Calculated properties

otherwise clean Si (001)-2×1 surface with −1.5% in-plane lattice strain, reaction H* + H* → H2(g) (recombinative desorption) at neighbouring atoms of two dimers in one row (Si-H and Si-H), in-plane supercell area 2.29 nm²
functional: r2SCAN+rVV10
remark: a state with two lone dangling bonds may have a lower, spin-polarized form
ZPE(separated products) − ZPE(initial state): -0.16 eV